PBEsol on HSE06 geometries predicts that interstitial Si in β-Si3N4 (P63/m) (charge -3, spin 1/2, about C3h symmetry, nucleus: N with 3 Si at 1.70 to 1.81 Å, 3.01 Å from the atom with the most spin, mean of 6 alike) has an isotropic part of the nitrogen-14 hyperfine tensor of 3.79 MHz, an axial part b of the ¹⁴N hyperfine interaction (A∥ = a<sub>iso</sub> + 2b) of 1.65 MHz, a C<sub>Q</sub>(¹⁴N) of -2.19 MHz and a ∫(ρ↑ − ρ↓) dV over the atom's Voronoi cell of 0.036 electrons.